First-principles data

AM05 run on orthorhombic FeRu₃Ga₁₂ [Amm2], +2.4% biaxial strain in the (001) plane finished: calculated band gap = 0.4 eV
r2SCAN run on Fe3Zn [P4/mmm] finished: lowest optical phonon at the zone centre (negative if imaginary) = 104.4 cm⁻¹
r2SCAN run on orthorhombic InGaAl₂P₄ [Pmm2] finished: formation energy = -0.6 eV/atom
B3LYP+SOC run on hexagonal RbAlPH [P6₃mc] finished: volume = 22 Å³/atom
r2SCAN+SOC run on rhombohedral Pb₄Ge₃Sn [R3m] finished: formation energy = 0.2 eV/atom
LDA run on InAl3P2As2 [R3m], at 4 GPa finished: calculated smallest direct gap = 1.838 eV
PET-MAD-S 1.6 (machine-learned potential) run on rhombohedral Mg₂In₂O₅ [R3m], -1.5% uniaxial strain along [0001] finished: volume = 13 Å³/atom
LDA run on rhombohedral MgHgZn₃S₅ [R3m] finished: formation energy = -0.9 eV/atom
PET-OMAD-S (machine-learned potential) run on monoclinic Zn₄SSe₃ [Cm], -1% biaxial strain in the (001) plane finished: energy relative to the unstrained cell = 1.322 meV/atom, mean in-plane stress, positive in tension = -0.999 GPa
N12 run on tetragonal Ta₂WZn [P4/mmm] finished: density of states within about 0.4 eV of the Fermi level = 0.502 states/eV per atom
PBEsol run on orthorhombic Ta₅Ru [Cmmm], +4.5% uniaxial strain along [100] finished: volume = 17 Å³/atom
LDA run on tetragonal AsTe [I4/mmm] finished: calculated band gap = 0.0 eV
r2SCAN+D3(BJ) run on tetragonal cadmium silicon diphosphide [I4̄2d], +1.5% uniaxial strain along [100] finished: calculated band gap = 1.5 eV [observed: unstrained CdSiP2 (chalcopyrite, I-42d): band gap 2.2 eV (298 K)]
HSE06 run on monoclinic CaTlSbBr₂Cl₄ [C2] finished: calculated smallest direct gap = 3.895 eV
r2SCAN run on orthorhombic Sn₂SbAs₅ [Fmm2] finished: formation energy = 0.0 eV/atom
PBEsol+DMFT run on ScRh2Pt [P4/mmm] finished: largest lasting moment of a d shell in the paramagnet = 0.096 μB, largest instantaneous moment of a d shell = 1.231 μB, mass enhancement of the quasiparticles = 1.109
r2SCAN run on Ag2CdTiS2Se2 [Fmm2] finished: volume = 25 Å³/atom
r2SCAN run on Hf4CuGaC2 [P-6m2] finished: formation energy = -0.7 eV/atom
r2SCAN run on tetragonal LaZn₂P₂ [I4/mmm], on the lattice of LaCu2P2 finished: density of states within about 0.2 eV of the Fermi level = 0.304 states/eV per atom, Drude plasma energy (mean over directions) = 4.488 eV, Drude plasma energy (in the basal plane) = 3.975 eV, Drude plasma energy (along c) = 5.369 eV, resistivity times mean free path, ρλ (mean over directions) = 17.07 10⁻¹⁶ Ω m², resistivity times mean free path, ρλ (in the basal plane) = 21.58 10⁻¹⁶ Ω m²
rMS-RPBEl run on Sc2N [P-3m1], on the lattice of Sc2O finished: density of states within about 0.2 eV of the Fermi level = 0.873 states/eV per atom, mean Fermi velocity = 2.503 10⁵ m/s
HSE06 run on V3Al [Pm-3n] finished: density of states within about 0.2 eV of the Fermi level = 0.676 states/eV per atom, spin polarisation near the Fermi level = -59.27 %, largest spin moment on one atom = 0.556 μB
optB88-vdW run on tetragonal Y₂AuO₂ [I4/mmm] finished: formation energy = -2.9 eV/atom
r2SCAN run on rhombohedral mercury(II) sulfide [R3m] finished: density = 7.412 g/cm³, mean distance to the nearest neighbour = 2.566 Å, lattice constant a = 4.194 Å, lattice constant c = 30.80 Å, mean distance from the Hg site to its 4 nearest neighbours = 2.568 Å [observed: HgS (cinnabar, P3121): density 8.176 g/cm³ (298 K, artificial)]
r2SCAN+D3(BJ) run on RbScC2O6 [R-3] (remark: doubtful) finished: hole mass (harmonic mean over directions) = 2.928 m_e